Simulation summary

[M06-SX] cubic CuSn2 in No. 225, at the lattice parameters of PdSn2 (remark: doubtful): mean density of states in a window of roughly ±0.2 eV centred on EF = 0.428 states/eV per atom, mean Fermi velocity ⟨vF⟩ = 13.08 10⁵ m/s
[LAK] tetragonal AlV3 in No. 123: mean density of states in a window of roughly ±0.2 eV centred on EF = 0.674 states/eV per atom, mean Fermi velocity ⟨vF⟩ = 3.046 10⁵ m/s
[MS-PBEl] B2 CoAl in Pm-3m, +3% biaxial strain in the (111) plane, other dimensions held: mean density of states in a window of roughly ±0.2 eV centred on EF = 0.472 states/eV per atom, mean Fermi velocity ⟨vF⟩ = 2.628 10⁵ m/s, strain energy = 28.76 meV per atom, mean biaxial stress (tension positive) = 12.72 GPa
[r2SCAN meta-GGA] AlPd2 in I4/mmm: mean density of states in a window of roughly ±0.2 eV centred on EF = 0.348 states/eV per atom, mean Fermi velocity ⟨vF⟩ = 7.475 10⁵ m/s
[HLE17] tetragonal Co2GaY3 in No. 123, under biaxial strain of -2.25% in the (001) plane, other dimensions fixed: mean density of states in a window of roughly ±0.2 eV centred on EF = 0.512 states/eV per atom, spin polarization near the Fermi level = -6.32 %, largest local spin magnetic moment μ_spin = 1.449 Bohr magnetons
[r²SCAN+SOC] trigonal Cu3In2 in No. 164, at the lattice parameters of Ag3In2: mean density of states in a window of roughly ±0.2 eV centred on EF = 0.291 states/eV per atom
[DFT-LDA] hexagonal B2BaRh3 in No. 191: mean density of states in a window of roughly ±0.2 eV centred on EF = 0.320 states/eV per atom
[PBEsol+D3(BJ)] rhombohedral B4InNSb4 in No. 160: mean density of states in a window of roughly ±0.2 eV centred on EF = 0.075 states/eV per atom
[BEEF-vdW] orthorhombic CuIr3 in No. 65: mean density of states in a window of roughly ±0.2 eV centred on EF = 1.645 states/eV per atom, mean Fermi velocity ⟨vF⟩ = 3.001 10⁵ m/s
[DFT-LDA] orthorhombic CuSr2Zn in No. 38: mean density of states in a window of roughly ±0.2 eV centred on EF = 0.616 states/eV per atom, mean Fermi velocity ⟨vF⟩ = 4.566 10⁵ m/s
[r2SCAN meta-GGA] monoclinic Ag4CoSn in No. 12: mean density of states in a window of roughly ±0.2 eV centred on EF = 0.332 states/eV per atom, spin polarization near the Fermi level = -14.54 %, largest local spin magnetic moment μ_spin = 2.030 Bohr magnetons
[rVV10] Hf3S3Se2Te in P3m1: mean density of states in a window of roughly ±0.2 eV centred on EF = 0.207 states/eV per atom
[r2SCAN meta-GGA] tetragonal CaCd3La2 in No. 123: mean density of states in a window of roughly ±0.2 eV centred on EF = 0.901 states/eV per atom
[HSE06 hybrid DFT] rhombohedral Pd3Se5Sn in No. 146: mean density of states in a window of roughly ±0.2 eV centred on EF = 0.291 states/eV per atom
[PBEsol+D3] CrB-type CaSi: mean density of states in a window of roughly ±0.2 eV centred on EF = 0.475 states/eV per atom, mean Fermi velocity ⟨vF⟩ = 3.683 10⁵ m/s
[vdW-DF2] cubic BCu6Y2 in No. 225: mean density of states in a window of roughly ±0.2 eV centred on EF = 0.648 states/eV per atom